formula & system & method & remark & result \\
\hline
gaseous ScCl(SMe) & name: chloro(methanethiolato)scandium & ωB97M-V//ωB97X-D3(BJ) & not checked against measurements & adiabatic ionization energy 6.51 eV \\
gaseous ZnCl(PH3) & name: chloro(phosphine)zinc & ωB97M-V//ωB97X-D3(BJ) & not checked against measurements & adiabatic ionization energy 6.15 eV \\
gaseous As(iPr)Cl2 & name: dichloro(isopropyl)arsine & CCSD(T)//ωB97X-D3(BJ) & not checked against measurements & adiabatic ionization energy 9.10 eV; EA_ad 1.38 eV; vertical electron detachment energy of the anion 3.33 eV \\
gaseous Se(NEtMe)(OH) & name: (ethylmethylamido)(hydroxo)selenium & r²SCAN-D4//ωB97X-D3(BJ) & not checked against measurements; the ion is at best metastable & adiabatic ionization energy 7.43 eV \\